When C8ScTaZr6 [Fm-3m, #225] is calculated with r2SCAN, the magnetic moment per atom is 0.00 μB/atom.
When Ga2O5Sr2 [P2_1/c, #14] is calculated with r2SCAN, the magnetic moment per atom is 0.00 μB/atom.
We ran HSE06 on Ag2Cd2P3S9 [R32, #155] and found that its magnetic moment per atom is 0.00 μB/atom.
We ran r2SCAN on MoN3Ti2 [P-3m1, #164] and found that its magnetic moment per atom is 0.00 μB/atom.
We ran r2SCAN on CoNiGe2 [Pmn21] (remark: the magnetic order is undecided) and found that its magnetic moment per atom is 0.00 μB/atom.
When BaC9O6Zr12 [Cmcm, #63] is calculated with r2SCAN, the magnetic moment per atom is 0.00 μB/atom.
When AsSb2Se [Cm, #8] is calculated with r²SCAN+D4, the magnetic moment per atom is 0.00 μB/atom.
We ran r2SCAN on AsBaLaMgO6 [P4_2/mmc, #131] and found that its magnetic moment per atom is 0.00 μB/atom.
When AsCuPt5 [P4/mmm, #123] is calculated with r²SCAN+rVV10, the magnetic moment per atom is 0.00 μB/atom.
When Ge4O9Sr [P321, #150] is calculated with r2SCAN, the magnetic moment per atom is 0.00 μB/atom.
When HfNi2Zr2 [Pnnm, #58] is calculated with r2SCAN, the magnetic moment per atom is 0.00 μB/atom.
When Ni2Rh3Si3 [Pbam, #55] is calculated with r2SCAN, the magnetic moment per atom is 0.00 μB/atom.
We ran r2SCAN on Al2C35OSi34 [Pm, #6] and found that its magnetic moment per atom is 0.00 μB/atom.
When Cd6GeMg11Se30Zn12 [P1, #1] is calculated with HSEsol, the magnetic moment per atom is 0.00 μB/atom.
We ran vdW-DF-cx on Ta(SeO3)F3 [R-3] and found that its magnetic moment per atom is 0.00 μB/atom.
We ran r²SCAN+rVV10 on As3Nd2Th [Immm, #71] (remark: 4f moments left out) and found that its magnetic moment per atom is 0.00 μB/atom.